Calculated properties

* IrCo<sub>3</sub>Ag<sub>3</sub>Cu [P-4m2], Cu<sub>Ir</sub><sup>0</sup>, 32-atom cell: optPBE-vdW mean density of states in a window of roughly ±0.4 eV centred on E<sub>F</sub> 1.056 states/eV per atom, degree of spin polarisation around E<sub>F</sub> -65.44 %, net magnetic moment of the simulation cell (spin only) 22.04 μB, largest on-site spin moment 1.724 μB
* Li<sub>4</sub>IrO<sub>5</sub> [I4/m]: r²SCAN mean density of states in a window of roughly ±0.2 eV centred on E<sub>F</sub> 0.490 states/eV per atom
* Ca<sub>2</sub>Ru<sub>2</sub>O<sub>7</sub> [Imma], V<sub>Ru</sub><sup>0</sup> (site 1 of 2), 44-atom cell, from the pure elements: N12 (remark: doubtful: it includes the strain energy of another functional's geometry) defect formation enthalpy ΔH<sub>f</sub> 7.0 eV
* Ni5Si [Cmmm], (010) surface, 5.1 Å film: LDA+SOC (remark: doubtful: it includes the strain energy of another functional's geometry) surface energy per unit area 2.8 J/m²
* ZrNbTa<sub>2</sub>SiGe [Imm2]: LDA mean density of states in a window of roughly ±0.4 eV centred on E<sub>F</sub> 0.463 states/eV per atom
* IrNi<sub>5</sub> [P-62m]: GGA-PBEsol volume 11 Å3/atom
* Mg<sub>6</sub>YAg<sub>4</sub> [P-6m2], V<sub>Ag</sub><sup>0</sup> (9-fold site), 33-atom cell, from the pure elements: GAM defect formation enthalpy ΔH<sub>f</sub> 0.3 eV
* CsHgTlCl<sub>6</sub> [P312]: HSE06 calculated E<sub>g</sub> 3.4 eV
* AgSi2P3 [Cm]: r²SCAN bulk modulus K 94 GPa
* CaCuW<sub>2</sub>O<sub>8</sub> [P-1], Cu<sub>W</sub><sup>0</sup>, 36-atom cell: HSE06 calculated HOMO-LUMO gap 1.894 eV, net magnetic moment of the simulation cell (spin only) 4 μB, largest on-site spin moment 0.870 μB
* ordered InSe<sub>0.75</sub>S<sub>0.25</sub> [P6<sub>3</sub>mc], Bi<sub>Se</sub> (site 3 of 3), 1 in 18: PET-OMat-S+D3(BJ) (machine-learned potential) substitution energy E<sub>sub</sub> 2.0 eV
* ZnBi<sub>2</sub>O<sub>4</sub> [C2/m], (010) surface plane, 3.4 Å film: r²SCAN surface energy per unit area 0.5 J/m²
* rhombohedral LaAlO3 [R-3c], Pb substituting for Al, 7.14% Pb: r²SCAN length of lattice vector a 5.446 angstrom, lattice parameter c 13.22 angstrom, average bond length at the dopant site (6 nearest neighbors) 2.186 angstrom, ΔV/V (per-atom volumes) 3.787 %
* MgAu<sub>2</sub>F<sub>8</sub> [C2/m]: HISS+SOC calculated direct band gap 4.941 eV
* In<sub>8</sub>PAs<sub>3</sub>Sb<sub>4</sub> [Pm], V<sub>In</sub><sup>0</sup> (site 5 of 8), 32-atom cell, from the pure elements: LDA (remark: doubtful: it includes the strain energy of another functional's geometry) defect formation enthalpy ΔH<sub>f</sub> 2.8 eV
* SrMgAgAl2 [Imm2], (010) surface, 9.0 Å film: r²SCAN mean NN distance 2.769 angstrom, vertical distance between the film's topmost and bottommost nuclei 6.801 angstrom, minimum interatomic distance 2.574 angstrom
* Mo3Rh [Pm-3n]: PET-OMat-S (machine-learned potential) volume 15 Å3/atom
* Au<sub>3</sub>Ag<sub>2</sub> [I4/mmm]: PET-OMat-S (machine-learned potential) lowest Γ-point phonon frequency excluding acoustic modes (imaginary reported as negative) 42.49 cm^-1
* InAl<sub>5</sub>P<sub>4</sub>Sb<sub>2</sub> [P3m1], Sn<sub>Al</sub> (site 1 of 5), 1 in 15: HSE06 mean density of states in a window of roughly ±0.4 eV centred on E<sub>F</sub> 0.082 states/eV per atom
* Sc<sub>2</sub>BiSbTe<sub>6</sub> [Pm], sheet, 2 layers: HSE06+D3 (remark: doubtful) electron affinity χ 3.4 eV
* ZrGaAl [Pnma], Al<sub>Zr</sub><sup>0</sup>, 24-atom cell, from the pure elements: GGA-PBEsol defect formation enthalpy ΔH<sub>f</sub> 2.8 eV
* FeCo<sub>8</sub> [I4/mmm], (100) surface plane, 14.8 Å film: optPBE-vdW workfunction 4.6 eV
* ordered Sr<sub>2.5</sub>Ca<sub>0.5</sub>Sn<sub>5</sub> [Amm2]: r²SCAN ρ<sub>calc</sub> 5.555 g/cm3, mean NN distance 3.145 angstrom, length of lattice vector a 10.84 angstrom, unit-cell parameter b 10.67 angstrom, lattice parameter c 8.608 angstrom, average distance d<sub>avg</sub> from Sr to the 9 nearest atoms 3.522 angstrom
* Y<sub>3</sub>Ir<sub>2</sub>Pd [Cmmm]: HSE06 formation energy from the elements -1.0 eV per atom